[DD-r2SCAN] cubic Y2O3 (No. 206), F_{O}–Zr_{Y} complex, lowest-energy configuration for each charge state (remark: not checked against measurements): minimum principal component of the elastic dipole tensor for q = 0 (positive = expansive) = -3.0 eV, middle principal value of the elastic dipole tensor Pij at q = 0 (positive = expands the crystal) = 1.2 eV, largest principal value of the elastic dipole tensor in charge state 0 (positive for lattice expansion) = 3.3 eV
[DFT-r2SCAN] monoclinic ZrO2, Ge_{Zr}–N_{O} complex, lowest-energy configuration for each charge state (remark: not checked against measurements): lowest eigenvalue of the elastic dipole tensor in charge state -1, with the Fermi level at the VBM (positive for lattice expansion) = -11.9 eV, middle eigenvalue of the elastic dipole tensor, charge state -1, EF at the valence band maximum (positive for lattice expansion) = 3.0 eV, largest principal value of the elastic dipole tensor in charge state -1 with the Fermi level at the VBM (positive for lattice expansion) = 7.8 eV
[DFT-HSE06] alpha-Al2O3, Ca_{Al}–Si_{Al} complex, lowest-energy configuration for each charge state (remark: the supercell may bias an open shell's anisotropy; not checked against measurements): lowest eigenvalue of the elastic dipole tensor in charge state +1, with the Fermi level at the VBM (positive for lattice expansion) = 10.8 eV, middle eigenvalue of the elastic dipole tensor, charge state +1, EF at the valence band maximum (positive for lattice expansion) = 14.9 eV, largest principal value of the elastic dipole tensor in charge state +1 with the Fermi level at the VBM (positive for lattice expansion) = 19.0 eV
[DFT-HSE06] alpha-quartz SiO2 (P3221), Zr on Si's site next to a vacancy of Si, in its lowest form at each charge (remark: the supercell may bias an open shell's anisotropy; depends on the cell's size; not checked against measurements): lowest eigenvalue of the elastic dipole tensor in charge state -1, with the Fermi level at the VBM (positive for lattice expansion) = -11.6 eV, middle eigenvalue of the elastic dipole tensor, charge state -1, EF at the valence band maximum (positive for lattice expansion) = 2.4 eV, largest principal value of the elastic dipole tensor in charge state -1 with the Fermi level at the VBM (positive for lattice expansion) = 11.9 eV